Calculated properties

r²SCAN predicts that orthorhombic LiSc₂BeC₄ (#71) has an E_f of -0.19 eV/atom.